First-principles data

amorphous HfSiO4, reaction Si-O + NH3 → Si-NH2 + H-O of one molecule with one Si-O bond, at one 1.59 Å bond picked for a low transition state, with the attacked Si bonded to 4 O, and the leaving O to 1 Si and 1 Hf at an angle of 117° to the bond | PBE0-D3(BJ) on r²SCAN+rVV10 geometries (remark: barely checked against measurements; a learned potential made the glass; other bonds change too; probably about 0.2 eV too low, to judge by coupled cluster on molecules; the search is unsure in glasses with a metal; the attacked bond doesn't fully break) | transition-state energy relative to the gas-phase molecule and pristine glass: -0.10 eV
rutile SnO₂(110) fluorinated to 4.7 terminal F and 4.7 bridging F per nm², etch step *SnF2 + HCl(g) → *SnF2-Cl + H (on 1 O) (HCl splitting its H-Cl bond), before the step the site Sn has bonds of 2.02, 2.02, 2.03 and 2.03 (to O) and 2.08 and 2.08 Å (to F), 1.29 nm² slab cell | RPBE//r²SCAN+rVV10 (remark: not checked against measurements; sensitive to the slab's thickness) | barrier height relative to the separated reactants: 1.82 eV | reverse activation energy: 0.02 eV